HSE06 gives an O–Au defect pair (Oᵢ–Au_Si) in Si-I (charge 0, spin 1/2, about Cs symmetry, nucleus: Si with 1 O at 1.62 Å, 2 Si at 2.33 Å and 1 Au at 2.42 Å, 3.99 Å from the atom with the most spin) an integrated spin magnetization in the atom's Voronoi volume of 0.011 electrons, a site-projected net spin of s character (PAW sphere) of -0.001 electrons, a net p-electron spin within the atom's projector augmented-wave sphere of -0.001 electrons and an atomic d spin population ρd (PAW sphere) of 0.003 electrons.